Calculated properties

formula & system & method & remark & result \\
\hline
aqueous cleavage of the Ga-N bond of [Ga(OH)3-NH2]⁻ (a cluster model of GaN in an alkali) by F⁻ & 3 additional explicit water molecules, 1 M etchant, pathway in which the metal first binds the incoming group & ωB97M-V/SMD//B3LYP-D4 & this method missed its lab check; continuum solvation is poor at so high a charge; includes the metal's uptake of water; the metal may hold too few waters & Gibbs free energy of association of the separated reactants into the reactant complex at 25 °C 8.6 kJ mol⁻¹; Gibbs free energy change at 25 °C from the separated reactants to transition state 1 (Ga-F bond-forming step) 47.5 kJ mol⁻¹; G(intermediate) − G(separated reactants) at 25 °C (bond intact, new non-aqua ligand on the metal) 27.8 kJ mol⁻¹; free energy of the second transition state (Ga–N bond breaking) relative to the isolated reactants at 25 °C 36.0 kJ mol⁻¹; ΔGPC relative to isolated reactants (T = 25 °C) 12.7 kJ mol⁻¹ \\
slab model of the orthorhombic Pca21 HfO₂ (011) surface (free-standing, 8 cation layers) & 37 Å² surface cell with 1 O chemisorbed on each side in a peroxide configuration, polar along [001] & r²SCAN+rVV10 & not checked against measurements; it may have no barrier to the lower form; only metastable & deviation of the cation interplanar spacing d_7,8 from its bulk value (planes indexed from the surface with positive polarization charge) -31.7 % \\
gaseous BH2(NMe2) & name: (dimethylamino)borane & ωB97M-V without VV10//ωB97X-D3(BJ) & - & permanent dipole moment 1.96 D \\
gaseous MoHCl3⁺ & doublet, cation of: trichlorohydridomolybdenum & ωB97X-D3(BJ) & - & largest ∠Cl–Mo–H 99 degrees \\